Crystal & Symmetry & Functional & Width of the energy window where the principal components of Re ε differ in sign [eV] & Chroma C* & CIELAB lightness & a* value & b* value & Lowest of the three principal plasma energies [eV] \\
\hline
Ta$_{3}$N$_{4}$ & I$\bar{4}$m2 & r2SCAN+rVV10 & 0.60 & 3 & 68 & 0.00 & -3 & 1.09 \\
SrAl$_{3}$ & R$\bar{3}$m & r²SCAN & 0.00 & 0.0 & 85 & 0.00 & 0.0 & 3.84 \\